BEEF-vdW on rev-vdW-DF2 geometries run on clean rutile TiO2 (110) surface, ordered monolayer of the phosphonic acid C6H6F9O3P (R-PO(OH)2 → RPO3H* + H*, R = 1H,1H,2H,2H-perfluorohexyl, H* on a surface anion), 2.09 molecules per square nanometre, with 2 in the computational cell (remark: not checked against measurements; sensitive to the slab's thickness) finished: monolayer formation energy per molecule from the uncoated substrate and the vapor (negative values favorable) = -2.41 eV